La2Ag3In4Ga (P-4m2) / DFT (r2SCAN) / Ag–In nearest-neighbor distance 2.65 Å / In–Ga nearest-neighbor distance 2.75 Å / La–In nearest-neighbor distance 3.48 Å
Fe₅(PO₄)₄ (P1̄, #2) / r2SCAN+U / P–O nearest-neighbor distance 1.50 Å / Fe–O nearest-neighbor distance 1.93 Å
La₂Pd₃Cu (Pmm2, #25) / DFT (r2SCAN) / Pd–Cu nearest-neighbor distance 2.47 Å / shortest Pd–Pd bond length 2.67 Å / La–Pd nearest-neighbor distance 3.12 Å
Li₃NpSb₂Se₆ (C2/m, #12) / DFT (r2SCAN) / Li–Se nearest-neighbor distance 2.71 Å / Sb–Se nearest-neighbor distance 2.88 Å / Np–Se nearest-neighbor distance 2.94 Å
Ba8Rh2Ag (C2/m) / DFT (r2SCAN) / Ba–Rh nearest-neighbor distance 2.74 Å / Ba–Ag nearest-neighbor distance 3.46 Å
Mn₂Ni₉Te (P4/mmm, #123) / DFT (r2SCAN) / Mn–Ni nearest-neighbor distance 2.49 Å / shortest Ni–Ni bond length 2.50 Å / Ni–Te nearest-neighbor distance 2.55 Å
La2Ni3Ir (R-3m) / DFT (r2SCAN) / shortest Ni–Ni bond length 2.59 Å / Ni–Ir nearest-neighbor distance 2.64 Å / La–Ir nearest-neighbor distance 3.05 Å
Mn₅Ru₆Si (Immm, #71) / DFT (r2SCAN) / Ru–Si nearest-neighbor distance 2.50 Å / Mn–Ru nearest-neighbor distance 2.54 Å